Compound, Symmetry, Functional, Bader partial charge averaged over Zr sites [e], Bader partial charge averaged over Mn sites [e]
Zr2Mn3, Fdd2, r²SCAN, 1.09, -0.73